We ran DFT-PBEsol on Mg2HgP2 [P3m1] and found that its elastic constant C33 is 105.8 GPa, its elastic constant C44 is 24.88 GPa, its Poisson's ratio (Hill average) is 0.329, its longitudinal speed of sound in a polycrystal is 4.359 km/s, its transverse speed of sound in a polycrystal is 2.203 km/s and its elastic Debye temperature is 272.5 K.